Simulation summary

We ran rev-vdW-DF2 on the sublimation 1/2 Li2(C11H25N2Si)2(s) → LiC11H25N2Si(g) (C11H25N2Si has SMILES CC(C)[N-][Si](C)(C)CN1CCCCC1) (molecular crystal, space group C2/c, 2 formula units per primitive cell) (remark: this method missed its lab check on differences between like compounds; this functional's sublimation energies depend on the pseudopotentials) and found that its electronic energy change on sublimation (no vibrational terms) is 169.8 kJ mol⁻¹ and its Δ_subH at 298 K (approximated by static Δ_subE − 2RT) is 164.9 kJ mol⁻¹.